Calculated properties

With DFT (r2SCAN), we obtain for WSb2O6 [P21] an elastic constant (C44) of 32.3 GPa, an elastic constant (C55) of 34.0 GPa, an elastic constant (C66) of 31.3 GPa, an elastic constant (C15) of -1.5 GPa, an elastic constant (C25) of 6.6 GPa and an elastic constant (C35) of -5.8 GPa.
With DFT (r2SCAN), we obtain for BaS2O7 [P-1] an elastic constant (C45) of -2.3 GPa, an elastic constant (C46) of 0.3 GPa and an elastic constant (C56) of 4.5 GPa.